In the lab, Fe2O3 (α) shows a band gap of 2.2 eV (300 K, indirect).
Q: What does DFT (PBEsol) give for Rh2O3(II)-type Fe2O3 in Pbcn?
A: The calculated band-gap energy is 0.00 eV.

Q: What does hybrid DFT (HSE06) give for the Zn3S2Te(10-10) surface in P63mc (slab thickness = 10.3 Å)?
A: The calculated band-gap energy is 1.28 eV.

Task: estimate the HISS result for the Cd4HgSTe4(11-20) surface in R3m (slab thickness = 9.0 Å).
Answer: calculated band-gap energy 2.21 eV

Q: What does hybrid DFT (HSE06) give for the (110) surface of Mg2NbPd3 in P4/mmm (4.1 Å film)?
A: The calculated band-gap energy is 0.00 eV.

Task: estimate the HSE03 result for the wolframite indium niobate(0 1 0) surface (slab thickness = 11.6 Å).
Answer: calculated band-gap energy 4.61 eV

Measurements on bulk HfB (cubic, Fm-3m) find a band gap of 0 eV (a metal, no gap).
Task: estimate the hybrid DFT (HSE06) result for a (0 0 1)-oriented surface of hafnium monoboride (HfB) in Cmcm (slab thickness = 6.4 Å).
Answer: calculated band-gap energy 0.00 eV

Task: estimate the hybrid DFT (HSE06) result for ZnSn3Te4 in P4/mmm.
Answer: calculated band-gap energy 0.00 eV

Q: What does hybrid DFT (HSE06) give for MgCd2HgSeTe3 in P1?
A: The calculated band-gap energy is 1.22 eV.

Task: estimate the HSE03 result for the (110) surface of HfZr4N in P-1 (3.7 Å film).
Answer: calculated band-gap energy 0.00 eV

In the lab, bulk MnNi3 (ordered fcc, Pm-3m) shows a band gap of 0 eV (metallic, no gap).
Task: estimate the HISS result for the Cu3Au-type MnNi3(3 1 1) surface (slab thickness = 6.3 Å).
Answer: calculated band-gap energy 0.00 eV

Q: What does DFT (r2SCAN) give for the SmScSi(1 0 0) surface in I4/mmm (slab thickness = 4.2 Å)?
A: The calculated band-gap energy is 0.00 eV.

Q: What does r²SCAN+SOC give for the TiPtSi2(1 0 0) surface in Pmn21 (slab thickness = 6.0 Å)?
A: The calculated band-gap energy is 0.00 eV.